Computed values

We ran rSCAN on IrNi₃Si₄ (iridium nickel silicide) in Pm (+0.75% biaxial strain in the (010) plane) and found that its near-Fermi-level density of states (DOS, window half-width ≈ 0.2 eV) is 0.252 states/eV per atom.
When ScInGa₂O₆ (scandium indium gallium oxide) in R3 (+1.5% biaxial strain in the (0001) plane) is calculated with GW (G₀W₀@PBE), the computed bandgap energy is 4.14 eV.
When NiAl₃ (nickel trialuminide) in R3̄m is calculated with LDA, the near-Fermi-level density of states (DOS, window half-width ≈ 0.2 eV) is 0.313 states/eV per atom and the mean carrier speed at the Fermi energy is 6.927 10⁵ m/s.
We ran AM05 on Ti₃VB₄ (titanium vanadium boride) in Pm (+3% biaxial strain in the (001) plane) and found that its near-Fermi-level density of states (DOS, window half-width ≈ 0.2 eV) is 0.545 states/eV per atom.
When Cu₂Al₂SbPCl₂ in C2 (-0.8% biaxial strain in the (100) plane) is calculated with PBE, the length of lattice vector a is 12.49 angstrom, the unit cell dimension b is 5.719 angstrom, the lattice constant c is 6.430 angstrom, the volumetric mass density is 3.261 g/cm^3, the mean nearest-neighbour distance is 2.286 angstrom and the d_min(Cu–first shell) is 2.183 angstrom.
When Cu₄CoNiSn₂ intermetallic in Amm2 (+2.4% uniaxial strain along [001]) is calculated with PBE, the length of lattice vector a is 4.294 angstrom, the unit cell dimension b is 5.303 angstrom, the lattice constant c is 9.823 angstrom, the volumetric mass density is 9.044 g/cm^3, the mean nearest-neighbour distance is 2.576 angstrom and the d_min(Cu–first shell) is 2.517 angstrom.
When InGa₂Al₂P₅ (indium gallium aluminum phosphide) in Imm2 is calculated with revTPSS, the computed minimum vertical band gap is 1.487 eV.
We ran PBEsol on a sheet of CrFeBr6 (+0.8% biaxial strain in its plane) (remark: not the ground state) and found that its mean nearest-neighbour distance is 2.487 angstrom, its separation of the outermost nuclei along the surface normal is 2.869 angstrom, its d_min(Fe–first shell) is 2.529 angstrom and its first-shell Fe bond distance (max.) is 2.529 angstrom.